Relaxed structures from a DFT study of these cases:
- an O vacancy with added F near the interface of amorphous SiO2 on monolayer MoS2
- an O vacancy near the interface of amorphous SiO2 on monolayer MoS2

They can include metastable forms and reference structures, such as a clean host or a free molecule. Learned potentials proposed many of the starting structures, and made any amorphous part.

A periodic cell (FH8Mo16O86S32Si41, charge +1), relaxed in r2SCAN+rVV10:
184
Lattice="12.6898 0 0 0 10.9897 0 0 0 22.2049" pbc="T T T"
S 0.599 0.012 1.466
S 3.779 0.015 1.465
S 6.947 0.017 1.481
S 10.114 0.011 1.473
S 2.192 2.773 1.464
S 5.371 2.769 1.48
S 8.536 2.763 1.485
S 11.705 2.767 1.468
S 0.608 5.516 1.475
S 3.784 5.515 1.486
S 6.948 5.508 1.499
S 10.125 5.509 1.495
S 2.205 8.244 1.488
S 11.7 8.248 1.484
S 5.366 8.256 1.483
S 8.535 8.262 1.495
Mo 6.95 1.846 3.036
Mo 10.124 1.842 3.028
Mo 0.606 1.85 3.014
Mo 3.775 1.853 3.014
Mo 2.193 4.597 3.028
Mo 5.361 4.593 3.043
Mo 8.54 4.591 3.043
Mo 11.712 4.598 3.03
Mo 0.606 7.345 3.029
Mo 3.784 7.343 3.044
Mo 6.952 7.346 3.039
Mo 10.117 7.339 3.042
Mo 2.188 10.086 3.014
Mo 5.359 10.091 3.031
Mo 8.529 10.089 3.035
Mo 11.704 10.087 3.023
S 0.604 0.019 4.567
S 3.763 0.025 4.554
S 6.942 0.014 4.588
S 10.118 0.009 4.568
S 2.191 2.761 4.571
S 5.357 2.756 4.584
S 8.543 2.755 4.59
S 11.719 2.766 4.555
S 0.608 5.512 4.583
S 3.775 5.508 4.592
S 6.951 5.51 4.593
S 10.127 5.505 4.593
S 2.191 8.266 4.585
S 5.367 8.266 4.59
S 8.533 8.26 4.596
S 11.71 8.261 4.585
O 11.148 1.267 7.034
O 4.849 10.196 7.213
H 4.026 10.692 7.263
H 10.758 0.483 7.44
O 11.179 3.862 7.613
H 12.282 6.782 7.578
O 0.748 2.433 7.827
O 11.362 6.558 7.75
H 10.309 8.35 7.812
O 9.717 9.117 7.838
Si 11.795 2.41 7.988
O 7.232 9.796 8.159
Si 11.127 5.169 8.596
Si 5.735 10.241 8.579
O 3.204 1.71 8.812
Si 8.457 8.996 8.866
Si 1.645 1.996 9.129
O 5.626 0.748 9.214
O 9.66 5.292 9.228
O 8.129 7.443 9.168
O 5.196 3.351 9.446
O 11.468 2.073 9.55
O 7.045 5.087 9.504
O 12.327 4.963 9.646
O 0.925 0.642 9.71
Si 4.585 1.89 9.695
O 5.22 9.162 9.659
Si 8.331 5.993 9.842
O 1.524 3.17 10.244
O 2.036 5.736 10.223
O 4.618 5.825 10.207
Si 5.704 4.642 10.282
O 8.732 9.71 10.284
Si 12.163 0.887 10.427
O 11.177 10.598 10.456
Si 0.918 4.634 10.57
O 3.255 7.919 10.858
Si 3.314 6.327 11.005
Si 4.341 9.085 11.007
O 9.185 1.175 11.201
O 3.48 10.434 11.195
Si 9.709 10.616 11.172
O 4.278 1.847 11.286
O 8.427 6.014 11.461
O 12.462 1.345 11.945
O 5.881 4.409 11.872
O 10.904 5.765 11.959
O 0.577 4.785 12.145
Si 3.698 0.668 12.239
O 9.329 3.613 12.3
O 5.346 8.869 12.267
Si 8.689 2.13 12.426
O 7.067 2.225 12.385
Si 9.45 5.234 12.442
O 3.296 5.937 12.589
O 0.801 9.944 12.557
O 9.748 10.058 12.698
Si 0.772 0.548 12.937
O 2.285 1.126 12.863
Si 12.256 5.834 12.851
O 0.105 7.368 12.854
Si 6.18 3.39 13.078
O 4.736 0.157 13.366
O 7.256 10.362 13.414
Si 0.872 8.631 13.515
Si 5.731 9.867 13.499
O 2.427 8.178 13.707
O 9.053 1.317 13.788
O 4.836 2.866 13.825
Si 8.779 10.696 13.86
O 9.281 5.68 13.989
Si 2.971 6.674 14
O 7.068 4.075 14.264
O 11.845 5.356 14.342
O 0.175 0.72 14.422
O 1.795 5.922 14.854
O 4.319 6.753 14.903
O 5.521 9.114 14.903
Si 10.488 5.931 15.039
O 0.296 9.12 14.96
F 10.777 7.478 15.2
O 9.08 10.153 15.327
Si 4.345 2.932 15.374
O 3.026 3.818 15.461
Si 0.446 10.61 15.585
Si 4.881 7.958 15.826
O 4.015 1.463 15.944
Si 7.046 3.835 15.874
Si 1.931 4.829 16.049
O 8.422 7.6 16.006
O 1.967 10.809 16.075
O 7.882 2.489 16.246
O 5.492 3.624 16.284
O 10.293 5.189 16.44
O 0.657 3.913 16.517
Si 8.791 9.077 16.501
O 3.671 8.594 16.703
O 7.671 5.034 16.755
O 12.142 10.904 16.79
Si 2.902 0.823 16.917
O 5.975 7.46 16.927
O 9.918 1.2 17.3
O 2.419 5.589 17.411
O 10.13 9.061 17.413
O 7.5 9.572 17.443
Si 9.105 5.016 17.525
Si 8.662 2.153 17.636
O 2.04 1.97 17.652
Si 11.347 0.778 17.888
Si 0.794 2.983 17.865
O 3.63 10.924 18.047
Si 6.522 8.437 18.122
O 9.205 3.561 18.249
Si 3.703 9.314 18.158
O 12.179 2.12 18.257
H 7.394 0.566 18.496
O 7.69 1.455 18.727
O 9.322 6.125 18.659
O 12.404 8.47 18.689
O 5.169 9.022 18.825
Si 10.927 9.145 18.799
Si 2.08 5.334 18.991
O 2.412 8.806 18.982
O 1.167 3.986 19.087
O 11.155 10.736 19.152
O 7.382 7.724 19.285
H 4.168 4.705 19.436
Si 1.049 8.147 19.559
O 1.25 6.551 19.651
Si 8.857 7.219 19.738
O 3.457 5.208 19.841
O 9.98 8.388 19.901
O 0.801 8.705 21.076
H 0.56 9.634 21.136
O 8.725 6.545 21.215
H 8.143 5.782 21.253

A periodic cell (FH8Mo16O86S32Si41, net moment 1 μB), relaxed in HSE06+D3(BJ):
184
Lattice="12.6898 0 0 0 10.9897 0 0 0 22.2049" pbc="T T T"
S 0.609 0.064 1.518
S 3.782 0.066 1.522
S 6.956 0.063 1.517
S 10.13 0.058 1.513
S 2.199 2.823 1.517
S 5.376 2.817 1.519
S 8.547 2.809 1.519
S 11.718 2.814 1.516
S 0.615 5.564 1.526
S 3.787 5.559 1.528
S 6.958 5.552 1.529
S 10.14 5.555 1.53
S 2.207 8.303 1.549
S 5.374 8.303 1.519
S 8.549 8.31 1.524
S 11.707 8.3 1.53
Mo 0.617 1.896 3.052
Mo 3.787 1.907 3.05
Mo 6.96 1.895 3.056
Mo 10.132 1.891 3.053
Mo 2.201 4.647 3.065
Mo 5.372 4.641 3.064
Mo 8.551 4.637 3.06
Mo 11.719 4.645 3.06
Mo 0.608 7.39 3.067
Mo 3.797 7.387 3.067
Mo 6.963 7.392 3.054
Mo 10.127 7.387 3.065
Mo 2.193 10.144 3.061
Mo 5.374 10.135 3.055
Mo 8.541 10.134 3.053
Mo 11.714 10.137 3.057
S 0.607 0.069 4.596
S 3.783 0.08 4.575
S 6.957 0.063 4.593
S 10.117 0.054 4.576
S 2.201 2.812 4.593
S 5.374 2.809 4.596
S 8.55 2.804 4.596
S 11.722 2.814 4.573
S 0.61 5.56 4.605
S 3.79 5.558 4.604
S 6.964 5.559 4.595
S 10.128 5.552 4.598
S 2.202 8.31 4.599
S 5.384 8.303 4.593
S 8.539 8.307 4.598
S 11.711 8.309 4.601
H 4.409 10.597 6.752
O 11.07 1.276 7.063
H 12.026 6.594 7.098
O 4.724 9.887 7.314
H 10.755 0.445 7.424
O 11.13 3.856 7.641
O 11.278 6.548 7.697
O 0.697 2.439 7.811
H 10.3 8.337 7.78
O 9.744 9.122 7.873
Si 11.749 2.404 7.984
O 7.249 9.811 8.166
Si 5.716 10.168 8.546
Si 11.091 5.185 8.573
O 3.176 1.792 8.775
Si 8.469 9.01 8.864
O 5.563 0.713 9.07
Si 1.619 2.034 9.091
O 8.123 7.466 9.196
O 9.655 5.322 9.272
O 5.268 3.301 9.419
O 7.034 5.113 9.514
Si 4.578 1.867 9.613
O 11.466 2.074 9.562
O 12.294 5.016 9.631
O 0.939 0.673 9.706
O 5.335 9.142 9.728
Si 8.319 6.017 9.853
O 1.488 3.212 10.203
O 4.568 5.728 10.197
O 1.999 5.778 10.245
Si 5.706 4.603 10.261
O 8.753 9.719 10.288
Si 12.182 0.901 10.423
Si 0.881 4.667 10.536
O 11.204 10.606 10.485
O 3.33 7.884 10.87
Si 3.31 6.297 11.009
Si 4.403 9.052 11.024
O 9.202 1.175 11.197
O 4.304 1.79 11.212
O 3.509 10.378 11.197
Si 9.728 10.62 11.167
O 8.404 6.021 11.478
O 12.491 1.345 11.945
O 5.883 4.381 11.855
O 10.881 5.796 11.975
O 0.543 4.792 12.118
Si 3.726 0.642 12.189
O 9.338 3.617 12.274
O 5.377 8.85 12.311
Si 8.705 2.137 12.404
O 7.088 2.218 12.373
Si 9.436 5.235 12.431
O 3.292 5.926 12.601
O 0.818 9.939 12.557
O 9.742 10.072 12.701
O 2.32 1.108 12.82
Si 12.244 5.841 12.837
Si 0.808 0.545 12.916
O 0.086 7.372 12.865
Si 6.184 3.369 13.056
O 4.758 0.162 13.334
Si 0.864 8.629 13.513
Si 5.737 9.875 13.516
O 7.263 10.369 13.468
O 2.407 8.16 13.718
O 9.066 1.34 13.776
O 4.85 2.823 13.796
Si 8.789 10.727 13.853
O 9.281 5.626 13.995
Si 2.974 6.667 14.005
O 7.052 4.058 14.252
O 11.86 5.343 14.332
O 0.233 0.729 14.406
O 1.821 5.91 14.878
O 4.327 6.779 14.895
O 0.271 9.126 14.945
O 5.494 9.154 14.929
Si 10.495 5.844 15.036
Si 4.333 2.889 15.332
F 10.681 7.398 15.26
O 9.114 10.209 15.331
O 3.006 3.76 15.37
Si 0.428 10.612 15.571
Si 4.873 7.975 15.833
O 3.994 1.429 15.916
Si 7.016 3.824 15.858
O 8.344 7.712 15.858
Si 1.962 4.777 16.03
O 1.928 10.78 16.123
O 5.463 3.6 16.248
O 7.846 2.486 16.257
O 10.269 5.097 16.426
O 0.668 3.893 16.497
Si 8.797 9.166 16.506
O 7.657 5.032 16.716
O 3.666 8.579 16.726
O 12.065 10.919 16.718
Si 2.893 0.805 16.913
O 5.999 7.489 16.907
O 9.874 1.218 17.313
O 2.515 5.463 17.395
O 10.114 9.01 17.397
O 7.499 9.565 17.437
Si 9.076 4.989 17.517
O 2.045 1.963 17.635
Si 8.611 2.153 17.654
Si 0.792 2.963 17.846
Si 11.314 0.777 17.858
O 3.642 10.921 18.034
Si 6.508 8.439 18.133
O 12.171 2.104 18.207
Si 3.695 9.314 18.171
O 9.138 3.56 18.273
H 7.332 0.57 18.522
O 9.293 6.16 18.577
O 7.631 1.458 18.73
O 12.402 8.484 18.665
O 5.168 9.032 18.826
Si 10.924 9.132 18.793
Si 2.096 5.286 18.967
O 2.42 8.813 19.002
O 1.161 3.955 19.067
O 11.11 10.728 19.098
O 7.376 7.727 19.277
O 1.25 6.539 19.489
Si 1.041 8.136 19.532
H 4.046 4.488 19.714
Si 8.846 7.196 19.729
O 3.417 5.186 19.892
O 9.977 8.357 19.864
O 0.714 8.683 21.008
O 8.731 6.496 21.168
H 7.915 6.064 21.424
H 1.381 8.587 21.695

A periodic cell (FH8Mo16O86S32Si41, charge -1), relaxed in HSE06+D3(BJ):
184
Lattice="12.6898 0 0 0 10.9897 0 0 0 22.2049" pbc="T T T"
S 0.649 0.067 1.57
S 3.822 0.071 1.568
S 6.993 0.07 1.572
S 10.167 0.061 1.566
S 2.238 2.824 1.568
S 5.416 2.819 1.574
S 8.585 2.813 1.572
S 11.756 2.818 1.565
S 0.654 5.568 1.574
S 3.826 5.56 1.579
S 6.997 5.555 1.583
S 10.176 5.562 1.578
S 2.249 8.307 1.606
S 5.413 8.308 1.578
S 8.588 8.319 1.579
S 11.748 8.304 1.578
Mo 0.655 1.9 3.102
Mo 3.825 1.905 3.102
Mo 6.999 1.9 3.112
Mo 10.171 1.895 3.105
Mo 2.239 4.648 3.115
Mo 5.41 4.644 3.117
Mo 8.591 4.641 3.112
Mo 11.758 4.651 3.107
Mo 0.647 7.394 3.118
Mo 3.831 7.386 3.119
Mo 7.008 7.393 3.108
Mo 10.166 7.394 3.115
Mo 5.407 10.148 3.11
Mo 8.578 10.139 3.109
Mo 11.754 10.14 3.108
Mo 2.238 10.152 3.113
S 0.648 0.074 4.647
S 3.819 0.086 4.639
S 6.993 0.07 4.649
S 10.158 0.059 4.63
S 2.238 2.812 4.644
S 5.41 2.811 4.65
S 8.591 2.809 4.65
S 11.761 2.821 4.621
S 7.005 5.56 4.649
S 10.169 5.558 4.647
S 5.422 8.305 4.633
S 0.648 5.561 4.654
S 3.825 5.556 4.657
S 2.239 8.316 4.651
S 8.582 8.31 4.652
S 11.751 8.313 4.652
H 4.807 8.985 6.771
O 11.136 1.295 7.083
O 4.617 9.752 7.315
H 12.035 6.713 7.402
H 10.77 0.501 7.479
O 11.032 3.894 7.628
O 11.16 6.584 7.772
H 10.241 8.321 7.782
O 9.704 9.124 7.833
O 0.666 2.595 7.86
Si 11.722 2.482 8.004
O 7.178 9.759 8.045
Si 5.656 10.077 8.505
Si 10.925 5.193 8.605
O 3.125 1.964 8.834
Si 8.422 9.058 8.821
O 5.403 0.625 8.921
Si 1.567 2.178 9.158
O 9.43 5.279 9.177
O 8.107 7.536 9.244
O 5.441 3.152 9.447
O 6.77 5.314 9.47
Si 4.563 1.819 9.592
O 11.413 2.147 9.572
O 0.9 0.78 9.708
O 12.091 5.003 9.691
Si 8.161 6.044 9.837
O 5.416 9.134 9.785
O 4.21 5.331 10.15
O 8.662 9.917 10.163
O 1.373 3.321 10.295
Si 5.599 4.536 10.26
Si 12.132 0.966 10.424
O 1.719 5.911 10.359
O 11.145 10.678 10.43
Si 0.659 4.732 10.658
O 3.473 7.734 10.78
Si 3.161 6.189 11.008
Si 4.441 8.962 11.046
Si 9.665 10.714 11.118
O 9.2 1.283 11.237
O 4.327 1.659 11.187
O 3.482 10.245 11.218
O 8.242 5.944 11.436
O 5.845 4.388 11.852
O 10.713 5.931 11.932
O 12.436 1.367 11.955
Si 3.698 0.545 12.173
O 0.288 4.818 12.224
O 9.311 3.679 12.436
O 5.382 8.78 12.35
Si 8.709 2.182 12.505
O 7.089 2.259 12.463
Si 9.316 5.325 12.48
O 0.751 9.953 12.523
O 3.203 5.854 12.598
O 9.662 10.064 12.601
O 2.293 1.079 12.746
O 0.027 7.413 12.802
Si 0.772 0.55 12.896
Si 12.009 5.946 12.921
Si 6.164 3.419 13.095
O 4.698 0.09 13.355
Si 0.816 8.634 13.472
Si 5.717 9.829 13.546
O 7.22 10.369 13.47
O 2.364 8.137 13.621
O 9.065 1.28 13.815
O 4.828 2.851 13.819
Si 8.77 10.662 13.837
O 9.024 5.897 13.938
Si 2.877 6.642 13.975
O 6.989 4.146 14.292
O 0.248 0.748 14.4
O 11.489 5.59 14.373
O 1.706 5.905 14.841
F 10.837 7.817 14.786
O 4.223 6.75 14.876
O 5.488 9.085 14.946
O 0.358 9.153 14.942
Si 10.091 6.401 15.094
O 9.118 10.019 15.245
Si 4.318 2.944 15.357
O 2.982 3.806 15.382
Si 0.483 10.633 15.562
Si 4.817 7.911 15.827
Si 6.996 3.878 15.896
O 8.835 7.376 15.896
O 4.009 1.487 15.961
Si 1.88 4.792 16.003
O 1.985 10.826 16.093
O 7.827 2.516 16.219
O 5.436 3.655 16.285
O 10.228 5.386 16.399
Si 8.966 8.878 16.388
O 0.635 3.858 16.484
O 3.631 8.575 16.711
O 12.154 10.929 16.739
O 7.628 5.031 16.819
Si 2.909 0.836 16.938
O 5.909 7.356 16.89
O 9.915 1.206 17.187
O 10.266 9.001 17.344
O 7.63 9.301 17.286
O 2.412 5.528 17.354
Si 9.121 5.062 17.499
Si 8.691 2.186 17.558
O 2.04 1.971 17.674
Si 11.322 0.777 17.825
Si 0.772 2.966 17.851
Si 6.556 8.33 18.03
O 3.649 10.925 18.046
O 9.297 3.57 18.131
Si 3.743 9.315 18.149
O 12.16 2.104 18.229
H 7.433 0.633 18.52
O 7.755 1.518 18.701
O 9.294 6.065 18.74
O 5.254 9.055 18.711
O 12.45 8.53 18.771
Si 10.948 9.147 18.782
Si 2.076 5.312 18.934
O 2.502 8.8 19.04
O 1.132 3.99 19.054
O 11.089 10.752 19.081
O 7.345 7.65 19.26
H 4.16 4.658 19.36
O 1.281 6.555 19.56
Si 1.108 8.161 19.585
O 3.458 5.163 19.768
Si 8.832 7.211 19.754
O 9.949 8.395 19.83
O 0.84 8.712 21.079
O 8.708 6.655 21.266
H 7.973 6.07 21.452
H 1.548 8.616 21.722

A periodic cell (FH8Mo16O86S32Si41, charge +1), relaxed in HSE06+D3(BJ):
184
Lattice="12.6898 0 0 0 10.9897 0 0 0 22.2049" pbc="T T T"
S 0.617 0.085 1.52
S 3.789 0.089 1.525
S 6.956 0.086 1.53
S 10.132 0.078 1.518
S 2.206 2.846 1.521
S 5.382 2.841 1.533
S 8.548 2.832 1.532
S 11.723 2.836 1.518
S 0.623 5.587 1.529
S 3.798 5.586 1.541
S 6.959 5.575 1.547
S 10.139 5.577 1.539
S 5.378 8.327 1.534
S 8.549 8.328 1.535
S 11.718 8.32 1.53
S 2.222 8.321 1.56
Mo 0.619 1.92 3.05
Mo 3.788 1.927 3.052
Mo 6.963 1.916 3.066
Mo 10.137 1.911 3.054
Mo 2.206 4.67 3.065
Mo 5.375 4.664 3.076
Mo 8.553 4.66 3.069
Mo 11.725 4.667 3.058
Mo 0.614 7.413 3.065
Mo 3.803 7.412 3.08
Mo 6.966 7.415 3.064
Mo 10.132 7.409 3.065
Mo 2.2 10.168 3.059
Mo 5.373 10.161 3.065
Mo 8.543 10.156 3.057
Mo 11.72 10.157 3.052
S 0.612 0.092 4.586
S 3.781 0.102 4.574
S 6.96 0.083 4.595
S 10.128 0.075 4.569
S 2.203 2.834 4.588
S 5.374 2.827 4.599
S 8.558 2.824 4.595
S 11.727 2.836 4.563
S 0.618 5.58 4.596
S 3.791 5.578 4.609
S 6.969 5.581 4.601
S 10.139 5.576 4.596
S 2.204 8.336 4.598
S 5.388 8.334 4.601
S 8.548 8.329 4.597
S 11.719 8.331 4.593
O 11.135 1.286 7.015
O 4.805 10.095 7.197
H 3.984 10.588 7.245
H 10.741 0.51 7.42
O 11.162 3.868 7.615
H 12.291 6.805 7.673
O 0.73 2.443 7.809
O 11.369 6.557 7.759
H 10.276 8.295 7.803
O 9.685 9.059 7.809
Si 11.782 2.418 7.978
O 7.207 9.755 8.121
Si 5.711 10.19 8.545
Si 11.109 5.171 8.598
O 3.181 1.726 8.789
Si 8.435 8.977 8.847
O 5.584 0.708 9.138
Si 1.625 2.003 9.109
O 9.636 5.295 9.21
O 8.109 7.438 9.205
O 5.226 3.3 9.43
O 11.459 2.06 9.531
O 7.025 5.081 9.503
O 0.911 0.641 9.673
Si 4.573 1.856 9.659
O 12.301 4.961 9.65
O 5.232 9.132 9.654
Si 8.313 5.979 9.851
O 1.494 3.168 10.226
O 2.004 5.73 10.226
O 4.577 5.745 10.187
O 8.718 9.745 10.23
Si 5.694 4.598 10.271
Si 12.156 0.875 10.405
O 11.165 10.594 10.44
Si 0.891 4.627 10.569
O 3.28 7.875 10.838
Si 3.301 6.287 10.997
Si 4.351 9.046 10.996
Si 9.694 10.616 11.148
O 9.191 1.177 11.202
O 4.275 1.788 11.246
O 3.474 10.383 11.176
O 8.417 5.969 11.464
O 12.467 1.317 11.921
O 5.868 4.371 11.859
O 10.891 5.752 11.96
O 0.554 4.768 12.141
Si 3.69 0.622 12.207
O 9.348 3.594 12.338
O 5.354 8.843 12.254
Si 8.704 2.115 12.441
O 7.089 2.224 12.402
Si 9.447 5.216 12.456
O 0.783 9.912 12.548
O 3.289 5.91 12.579
O 9.709 10.028 12.66
O 2.279 1.084 12.824
Si 0.768 0.515 12.915
Si 12.235 5.811 12.858
O 0.075 7.344 12.869
Si 6.184 3.378 13.078
O 4.719 0.121 13.34
O 7.236 10.345 13.415
Si 0.852 8.606 13.512
Si 5.717 9.841 13.49
O 2.4 8.138 13.689
O 9.059 1.274 13.785
O 4.854 2.822 13.815
Si 8.764 10.66 13.841
O 9.277 5.687 13.991
Si 2.954 6.644 13.987
O 7.041 4.096 14.261
O 11.819 5.311 14.337
O 0.177 0.701 14.396
O 1.789 5.879 14.837
O 4.293 6.74 14.893
O 5.493 9.089 14.887
Si 10.481 5.916 15.047
O 0.301 9.113 14.954
F 10.833 7.443 15.211
O 9.068 10.099 15.298
Si 4.342 2.897 15.354
O 3.007 3.759 15.393
Si 0.441 10.604 15.57
Si 4.852 7.942 15.817
O 4.024 1.438 15.946
Si 7.018 3.844 15.868
Si 1.938 4.773 16.013
O 8.449 7.56 15.997
O 1.955 10.813 16.064
O 7.858 2.5 16.225
O 5.466 3.618 16.267
O 10.264 5.176 16.444
O 0.659 3.879 16.496
Si 8.791 9.037 16.485
O 3.647 8.586 16.691
O 7.642 5.029 16.763
O 12.129 10.895 16.765
Si 2.899 0.809 16.91
O 5.938 7.443 16.915
O 9.925 1.235 17.23
O 2.465 5.506 17.369
O 10.12 9.042 17.406
O 7.495 9.533 17.418
Si 9.077 5.008 17.527
O 2.047 1.96 17.64
Si 8.652 2.148 17.598
Si 11.328 0.779 17.849
Si 0.795 2.959 17.847
O 3.611 10.905 18.041
Si 6.503 8.414 18.096
Si 3.692 9.298 18.145
O 12.181 2.101 18.233
O 9.169 3.55 18.241
H 7.434 0.511 18.427
O 7.703 1.403 18.674
O 9.292 6.104 18.674
O 12.368 8.491 18.738
O 5.16 9.014 18.804
Si 10.891 9.16 18.803
Si 2.076 5.307 18.941
O 2.418 8.783 18.989
O 1.167 3.963 19.064
O 11.086 10.757 19.112
O 7.351 7.702 19.268
H 4.17 4.758 19.427
O 1.213 6.531 19.52
Si 1.036 8.134 19.534
Si 8.826 7.216 19.733
O 3.431 5.216 19.829
O 9.934 8.395 19.888
O 0.803 8.692 21.044
O 8.69 6.566 21.22
H 8.099 5.814 21.265
H 1.61 8.825 21.542
